Simulation summary

When Cs2ZnTe2 (Ibam, orthorhombic) is calculated with HSE06, the net magnetic moment is 0.00 μB per atom.